DFT results

Within rev-vdW-DF2 with HSE06 band edges, a scandium-on-calcium substitution in α-calcium fluoride (with the pure elements as reservoirs) (remark: not checked against measurements) is found to have a formation energy for EF in the middle of the band gap of -0.50 eV and an energetically most favorable charge state, Fermi level halfway between VBM and CBM of 1 e.
Sb on Si's site in diamond cubic Si [Fd-3m] (with the pure elements as reservoirs) was studied in rev-vdW-DF2 with HSE06 band edges (remark: not checked against measurements), where its formation energy for EF in the middle of the band gap equals 0.85 eV and its energetically most favorable charge state, Fermi level halfway between VBM and CBM equals 1 e.
Within hybrid DFT (HSE06), oxygen in an interstitial position in cubic boron arsenide (with the pure elements as reservoirs) (remark: a lower state may be missing; not checked against measurements) is found to have a formation energy for EF in the middle of the band gap of -0.06 eV, an energetically most favorable charge state, Fermi level halfway between VBM and CBM of 0.00 e and a defect formation energy at the valence band maximum (q = 0) of -0.06 eV.
Within rev-vdW-DF2 with HSE06 band edges, gold in an interstitial position in cubic diamond (carbon) (with the pure elements as reservoirs) (remark: a lower state may be missing; not converged with the cell's size; the guest may have taken a host atom's site; not checked against measurements) is found to have a formation energy for EF in the middle of the band gap of 23.32 eV and an energetically most favorable charge state, Fermi level halfway between VBM and CBM of 1 e.